DFT results

Task: estimate the r2SCAN+rVV10 result for polar orthorhombic (Pca21) ZrO2 with Ba on 3.12% of the cation sites and Ta on 6.25% of the cation sites (stress-free, one quasi-random Zr29Ta2BaO64 cell, single domain, axis 1 the long one and 3 along the polarization as counted from fluorite) (remark: not checked against measurements).
Answer: elastic modulus C44 83 GPa, elastic modulus C55 85 GPa and elastic modulus C66 118 GPa

Q: What does LDA give for Pca2₁ HfO$_2$ with 3.12% Al on cation sites and 1.56% F on anion sites (cell and ions relaxed to zero stress, single Hf$_{31}$AlO$_{63}$F SQS cell, single-domain state, 1 along the long axis, 3 along P measured from the fluorite phase) (remark: not checked against measurements)?
A: The elastic modulus C44 is 93 GPa, the elastic modulus C55 is 95 GPa and the elastic modulus C66 is 136 GPa.